polar orthorhombic (Pca21) Hf0.5Zr0.5O2 with La on 6.25% of the cation sites and Ta on 6.25% of the cation sites, (001) film at 0% biaxial strain, one quasi-random Hf14Zr14La2Ta2O64 cell, uniform polarization reversal with oxygen crossing the cation planes, through Pbcm by DFT-PBEsol (remark: not checked against measurements) → switching barrier 142.3 meV per formula unit, energy of the reversed state relative to the start, with the dopants left in place 0.0 meV per formula unit, spontaneous polarization (half the charge switched along c) 68.4 μC/cm²
the reaction SiHCl3* → SiHCl2* + Cl* on Co/Si-terminated CoSi(100) precovered with 3.2 Me-amd per nm², 1.56 nm² cell, Me-amd: N,N'-dimethylacetamidinate by rev-vdW-DF2 (remark: this method missed its lab check on clean surfaces' barriers; the layer rearranges into a lower form than its reference; the layer has a lower arrangement that the search missed; the barrier may be too low, as DFT didn't follow the whole path) → reverse activation barrier from the separately adsorbed products 1.12 eV